{"compound": "GaBP2", "space_group": "#160", "method": "PBEsol", "cell parameter a [angstrom]": 3.509, "unit cell dimension c [angstrom]": 17.59, "crystal density [g/cc]": 3.785, "mean NN distance [angstrom]": 2.068}
{"compound": "HfZrSiGeO8", "space_group": "I-4m2", "method": "PBE", "cell parameter a [angstrom]": 6.702, "unit cell dimension c [angstrom]": 6.161, "crystal density [g/cc]": 5.981, "mean NN distance [angstrom]": 1.774, "shortest bond length from O to its first coordination sphere [angstrom]": 1.649, "longest O–X distance (X = first-shell neighbor) [angstrom]": 1.753}